Calculated properties

GeCl<sub>4</sub> adsorbate on non-crystalline SiO<sub>2</sub> with an areal density of 4.1 OH groups per nm², molecularly adsorbed at 0.69 per nm² / rev-vdW-DF2//r2SCAN+rVV10 (remark: the same calculation in r2SCAN+rVV10 missed its lab check; one small patch, and a learned potential made the glass; the surface is metastable, as it has a lower form) / E<sub>ads</sub> (negative for stable adsorption) -0.58 eV